Simulation summary

gaseous ZnCl(NMe2)⁺, doublet, cation of: chloro(dimethylamido)zinc by ωB97X-D3(BJ) => charge on the Zn atom from Hirshfeld population analysis (HPA) 0.70 e, charge on the Cl atom from Hirshfeld population analysis (HPA) -0.18 e, Hirshfeld charge of the dimethylamido group 0.48 e, Hirshfeld spin population on the Zn atom 0.04, Hirshfeld spin population on the Cl atom 0.00, dimethylamido ligand spin population from Hirshfeld analysis 0.96
gaseous ZnMe(SMe), name: (methanethiolato)(methyl)zinc by ωB97X-D3(BJ) => charge on the Zn atom from Hirshfeld population analysis (HPA) 0.48 e, methyl ligand charge (Hirshfeld) -0.21 e, Hirshfeld charge on the methanethiolato ligand -0.26 e